Calculated properties

Task: estimate the r2SCAN result for Ge on Mg's site in MgO in Fm-3m.
Answer: net atomic charge of Ge from Bader analysis, defect charge state +2 2.48 e and net atomic charge of Ge from Bader analysis, defect charge state 0 1.22 e

Q: What does r2SCAN+rVV10 give for Ge on In's site in zinc-blende InSb in F-43m?
A: The net atomic charge of Ge from Bader analysis, defect charge state +1 is 0.08 e.